compound, space group, system, functional, remark, result
Bi4 Ni1 Pt3 Ti3, Cm, -, PBEsol, doubtful: the gap is so narrow that the bands may be inverted, direction-averaged hole mass mh (harmonic mean) 0.611 m₀
Ag1 H1 S1, Aem2, "freestanding sheet, 4-layer-thick film", rVV10, -, direction-averaged hole mass mh (harmonic mean) 0.418 m₀
Hf1 S8 Sn2 Zr1, P2/m, -, r2SCAN+D3(BJ), -, direction-averaged hole mass mh (harmonic mean) 0.661 m₀; optical transition energy (median) 5.233 eV
Br4 Cr1 Li1, P2/m, -, PBEsol+SOC, doubtful, direction-averaged hole mass mh (harmonic mean) 1.379 m₀
Cs2AgAuCl6, I4/mmm, -, OFR2, -, direction-averaged hole mass mh (harmonic mean) 0.512 m₀
Hf1 S6 Sn1 Ti1, R3, "freestanding sheet, 2-layer-thick film", HSE06+D3(BJ), -, direction-averaged hole mass mh (harmonic mean) 0.320 m₀
Ba3 Bi2 Li2 Na1 Sb1, Amm2, -, HSE06, -, direction-averaged hole mass mh (harmonic mean) 0.220 m₀; ΔE_mix vs. P-62m Na3Ba3SbBi2 and P-62m Li3Ba3SbBi2 -0.707 meV/atom
CuAsO2, C2, -, PBEsol, doubtful: two programs disagree under PBEsol, direction-averaged hole mass mh (harmonic mean) 0.875 m₀
Ag2 Mg1 S4 Si1, I-42m, -, mTASK, -, direction-averaged hole mass mh (harmonic mean) 1.238 m₀
Al2 Ga1 N4 Sc1, Pm, -, PBEsol, -, direction-averaged hole mass mh (harmonic mean) 3.003 m₀; polycrystalline shear modulus in the Voigt-Reuss-Hill approximation 80.93 GPa; polycrystalline Young's modulus (Hill) 211.0 GPa; Poisson's ratio from the Hill-averaged bulk and shear moduli 0.304; longitudinal acoustic velocity (polycrystalline average) 8.433 km s⁻¹; transverse wave speed cT in a polycrystalline solid 4.478 km s⁻¹
F2 H2 Hg1 Mg1 O2, Pm, -, PBEsol, -, direction-averaged hole mass mh (harmonic mean) 2.112 m₀; polycrystalline shear modulus in the Voigt-Reuss-Hill approximation 17.54 GPa; polycrystalline Young's modulus (Hill) 48.96 GPa; highest Γ-point phonon frequency of the simulation cell 3318 cm⁻¹; Poisson's ratio from the Hill-averaged bulk and shear moduli 0.395; longitudinal acoustic velocity (polycrystalline average) 4.146 km s⁻¹
Sr2SeH2, C2/m, -, r²SCAN, doubtful, direction-averaged hole mass mh (harmonic mean) 0.949 m₀
Ag1 Co1 Cs2 I6, P-3m1, -, PBEsol, -, direction-averaged hole mass mh (harmonic mean) 1.872 m₀
MgCd2ZnTe4, Cm, -, HSEsol, -, direction-averaged hole mass mh (harmonic mean) 0.289 m₀
Mg2CdZnTe4, Cm, -, HSEsol, -, direction-averaged hole mass mh (harmonic mean) 0.385 m₀
Ba3SrO3, R3m, -, PBEsol, doubtful: the gap is so narrow that the bands may be inverted, direction-averaged hole mass mh (harmonic mean) 0.657 m₀